| Compound | Symmetry | Case | Theory | Remark | Result |
|---|---|---|---|---|---|
| VTi₃Ge₄Si₄ | C2 | neutral Si antisite on the Ge site (next to 3 Ge, 2 Si, 2 Ti and 3 V), 36-atom simulation cell, with respect to the elemental phases | DFT-LDA | doubtful: it includes the strain energy of another functional's geometry | formation energy -0.19 eV |
| Sr₇Ba₂ | P-3m1 | - | MACE-MPA-0 (machine-learned potential) | - | G_H 4.24 GPa; E_Hill 11.31 GPa; single-crystal elastic constant C11 22.83 GPa; single-crystal elastic constant C12 7.13 GPa; single-crystal elastic constant C13 3.56 GPa; single-crystal elastic constant C33 26.63 GPa |
| Sn₂In₄Ag₂AuCu₃ | Fmm2 | - | r2SCAN+SOC | - | DOS near E_F (about ±0.4 eV) 0.334 states/eV per atom |
| NiPt₄Fe₄Mn | P4mm | Au incorporated on the Pt sublattice (site 3 of 4), with 12.5% gold | GGA-PBEsol | not the ground state | DOS near E_F (about ±0.4 eV) 0.824 states/eV per atom; spin polarization P close to the Fermi level -33.99 %; net magnetic moment of the simulation cell (spin only) 33.48 Bohr magnetons; highest spin magnetic moment among all atomic sites 3.376 Bohr magnetons |